First-principles data

crystal, system, method, remark, quadrupole coupling C_Q of ¹⁷O [MHz]
InGaZnO4 with an amorphous structure, "O atom (bonded to 3 In and 1 Ga; 3.26 Å from the defect) at an O vacancy (charge 0; the missing O was bonded to 3 In and 1 Ga; nearest metals In at 1.9 Å, In at 2.0 Å, In at 2.5 Å, Ga at 2.5 Å and Ga at 2.9 Å)", LAK on r2SCAN geometries, such values missed their lab check; a learned potential made the glass, 2.05